Simulation summary

Crystal & Symmetry & Case & Theory & Remark & Result \\
\hline
monoclinic HfO2 & P21/c & Ba on Hf's site next to interstitial H, charge -3, on the O site with 3 Hf at 2.04 to 2.14 Å, atom: Hf with 7 O at 1.96 to 2.33 Å and 1 H at 2.03 Å, 2.0 Å from the defect & HSE06 ΔSCF on r2SCAN geometries & such values missed their lab check, which had only other elements; the frozen core may make Hf's shifts 10 to 20% too large & Hf 4f core-level shift relative to the perfect crystal -1.08 eV \\
reaction RhCl(CO)$_2$* + Si* → Rh(CO)$_2$* + SiCl* on Rh(211) precovered with 3.7 Si per nm² & - & periodic surface cell of 1.07 square nanometres & optB88-vdW//rev-vdW-DF2 & the same calculation in rev-vdW-DF2 missed its lab check on clean surfaces' barriers; the clean surface's value is doubtful & difference in gas-referenced transition-state energy between the covered and clean surfaces (covered − clean) -0.28 eV \\
2D TaOClBr of NbOI$_2$ type with alternating Cl–Br bridge order and metal pairing across Cl & - & with the ferroelectric distortion removed, cell fully relaxed & GGA-PBEsol & not checked against measurements; it has no polar well & relative energy vs. the polar state 0.0 meV per 8-atom cell \\
surface-hydroxylated anatase TiO$_2$(001) (4.7 OH_t/nm²) & - & surface O atom (bonded to 2 Ti, and to Hf of the adsorbate; 1.1 Å below the adsorbate-free surface's top heavy atom) beside intact adsorbed HfCl4, 0.78 nm⁻² coverage & r2SCAN on r2SCAN+rVV10 geometries & the real surface's full reconstruction is left out & Bader atomic charge q(O) in the electronic ground state -1.20 e; QTAIM charge of O in the presence of the core hole, including the hole's charge -0.77 e \\
transition state of the gas-phase ligand exchange Sc(MeCp)3 + Al(CH3)3 → Sc(MeCp)2(CH3) + Al(MeCp)(CH3)2 & - & singlet pathway, elementary step 1 of 2 & ωB97X-D3(BJ) & - & interatomic distance R(Sc-C) for the bond cleaved during the reaction 2.58 Å; Mayer bond order of the Sc–C bond broken in the reaction 1.31; interatomic distance R(Al-C) for the bond cleaved during the reaction 1.97 Å; Mayer bond order of the Al–C bond broken in the reaction 0.99; Sc–C distance (bond formed in the reaction) 3.25 Å; Mayer bond order of the Sc–C bond formed in the reaction 0.13 \\
hexagonal GaN & - & As atom occupying a N lattice site paired with a B atom occupying a Ga lattice site ($\mathrm{As_{N}}$–$\mathrm{B_{Ga}}$), charge +4, C1 symmetry, local vibrational mode: the 2nd highest of 5 found about its light atoms & RPBE at r2SCAN's lattice & further local modes may be missing & harmonic vibrational frequency 974 cm^-1 \\
the reaction (CH3)2NNH2* → N(CH3)2* + NH2* on Ir(111) precovered with 1.9 hfac per nm² & - & 1.61 nm² cell, hfac: hexafluoroacetylacetonate & optB88-vdW//rev-vdW-DF2 & the same calculation in rev-vdW-DF2 missed its lab check on clean surfaces' barriers; the clean surface's cell may differ in width & difference in gas-referenced transition-state energy between the covered and clean surfaces (covered − clean) -0.36 eV \\
an O vacancy with added NH near the interface of SiO2 on the polar faces of 4H-SiC (model 3) & - & 0.8 Å into the amorphous SiO2 from interface 1, the Si face, (0001), of 4H-SiC against SiO2 & HISS & one site in one model; one charge is only metastable; the passivant doesn't stay bonded at the defect; the same calculation in HSE06 missed its lab check & E(0/-2) − E$_V$ in terms of the 4H-SiC valence band edge 3.91 eV \\